Simulation summary

r2SCAN meta-GGA predicts that the (01-1) surface of TlSnS3 in P-1 has a surface energy of 0.12 J/m2.
r2SCAN meta-GGA gives a Co2Al9(111) slab in P2_1/c (non-spin-polarized) a surface energy of 1.39 J/m2.
r2SCAN meta-GGA gives a ScTaGe(001) slab in P4/nmm a surface energy of 1.12 J/m2.
r²SCAN+rVV10 predicts that a MgCd2Se2S(312) slab in Imm2 has a surface energy of 0.56 J/m2.
r2SCAN meta-GGA gives a Pd12Cu6Sb(32-51) slab in R-3 a surface energy of 1.41 J/m2.
r2SCAN meta-GGA gives a VMo(130) slab in Cmmm a surface energy of 3.24 J/m2.
r2SCAN meta-GGA gives the (011) surface of B19 VPt in Pmma a surface energy of 2.37 J/m2.
r2SCAN meta-GGA gives the (100) surface of La2Pd5Cu5 in Cmmm a surface energy of 1.45 J/m2.
r2SCAN meta-GGA gives a HfGeO4(310) slab in I4_1/amd a surface energy of 1.25 J/m2.
r2SCAN meta-GGA predicts that a Sc2NiAl8(100) slab in P4/mmm (non-spin-polarized) has a surface energy of 1.54 J/m2.
r²SCAN+rVV10 predicts that a La4SnTe3(105) slab in I4/mmm has a surface energy of 0.84 J/m2.
r²SCAN+rVV10 gives a Sc5Te8(20-1) slab in C2/m a surface energy of 0.55 J/m2.
r2SCAN meta-GGA predicts that the (001) surface of Ca3Al2O6 in I4/mmm has a surface energy of 1.01 J/m2.
r2SCAN meta-GGA predicts that a Cu4SiP8(121) slab in I4_1/a has a surface energy of 0.82 J/m2.
r²SCAN+rVV10 predicts that an ordered CdTe0.2S0.8(100) slab in I-4m2 has a surface energy of 0.51 J/m2.
r2SCAN meta-GGA predicts that the (111) surface of NbAuAl2 in P4/mmm has a surface energy of 1.74 J/m2.
DFT (PBEsol) predicts that a Hf2Si(332) slab in I4/mcm has a surface energy of 2.42 J/m2.
r2SCAN meta-GGA gives a double perovskite Ba2CaTeO6(100) slab a surface energy of 1.18 J/m2.
DFT (PBEsol) predicts that a NbMoB(010) slab in Cmcm has a surface energy of 3.51 J/m2.
r2SCAN meta-GGA gives a Hf4Fe4Ge7(100) slab in I4/mmm a surface energy of 1.64 J/m2.
r2SCAN meta-GGA gives a rhombohedral double perovskite Ba2BiSbO6(10-11) slab a surface energy of 0.77 J/m2.
r²SCAN+rVV10 gives a raspite-type PbWO4(10-1) slab a surface energy of 0.63 J/m2.
r2SCAN meta-GGA gives a double perovskite Sr2InReO6(10-2) slab a surface energy of 0.70 J/m2.
r2SCAN meta-GGA gives a CuAsSe(001) slab in Pbcn a surface energy of 0.39 J/m2.